Simulation summary

Crystal & Case & Theory & Substrate deformation energy E_def,sub [eV] & Molecular deformation energy on adsorption [eV] & Interaction energy of adsorbate and substrate frozen in their adsorbed geometries [eV] & E_ads,nl (nonlocal dispersion part of the adsorption energy) [eV] & Change in zero-point energy upon adsorption [eV] & Highest harmonic ν̃ of the adsorbate [cm-1] \\
\hline
SnCl2 adsorbed on α-cristobalite SiO2(101) with 4.9 single silanols per nm² & coverage 0.61 per nm², intact & r2SCAN+rVV10 & 0.25 & 0.05 & -1.41 & -0.23 & 0.02 & 316 \\